crystal; space group; system; theory; remark; result
In7P6Sb; Cm, monoclinic; -; r2SCAN; -; formation energy per atom -0.3 eV per atom
MnFe5Cd4; P4/mmm; -; LDA; without LO-TO splitting; highest-frequency Γ mode without LO–TO splitting 239 1/cm
Zr4S5Se2Te; P3m1; -; HSE06+D3(BJ); -; calculated energy band gap 0.0 eV
MgRh4CoGa2 intermetallic; P4/mmm, tetragonal; shear strain of +1.2% between the [001] and [110] directions; PBEsol; -; magnetic moment per atom 0.4 μB per atom